compound & symmetry & system & method & remark & result \\
\hline
KBaSb & P63/mmc & (11-20) surface, 8.9 Å film & MS2 & - & CBM depth below vacuum 2.39 eV \\
monoclinic Au2Ag8Zn & C2/m, #12 & (001) surface, thickness t = 12.3 Å & r2SCAN+SOC & - & D(E) averaged from about 0.2 eV below to about 0.2 eV above EF 0.269 states/eV per atom \\
orthorhombic Sc3Ir2Co & Cmmm, #65 & - & DFT (PBEsol) & - & bulk modulus 162 GPa \\
MgZn2S3 & I-4m2 & - & MACE-MPA-0 (machine-learned potential) & - & volume 21.2 A^3/atom \\
cubic HfFeZn4 & F-43m, #216 & Ti(Hf) defect, 1 of 4 replaced & HSEsol & doubtful: a missing or small moment may come from starting with too little spin, or none & computed widest DOS gap near the Fermi level EF 0.393 eV; computed E_gap (HOMO-LUMO) 0.393 eV \\
Pt3SeTe5 & P31m & (10-10) surface, 18.1 Å film & DFT (PBEsol) & - & D(E) averaged from about 0.2 eV below to about 0.2 eV above EF 0.374 states/eV per atom \\
rhombohedral GaGeSb & R-3m, #166 & (10-11) surface, thickness t = 14.5 Å & r2SCAN meta-GGA & - & D(E) averaged from about 0.2 eV below to about 0.2 eV above EF 0.275 states/eV per atom \\
rhombohedral FeNiTi2O6 & R3, #146 & - & BEEF-vdW & doubtful: the cell isn't fully relaxed & volume 10.6 A^3/atom \\
monoclinic Ga3Al2P4Sb & Cm, #8 & - & HSE06 hybrid DFT & - & computed minimum direct band gap 1.601 eV \\
Rh5InAl4 & P4/mmm & - & DFT (PBEsol) & - & formation energy -0.96 eV per atom \\
rhombohedral Hf3ZrTiN5 & R3m, #160 & As(N) defect (site 2 of 5), 1 of 20 replaced & MACE-MPA-0 (machine-learned potential) & - & ΔE_sub 4.82 eV \\
tetragonal RhGa4 & P-421c, #114 & (001) surface, thickness t = 13.0 Å & DFT (PBEsol) & - & vacuum work function 4.50 eV \\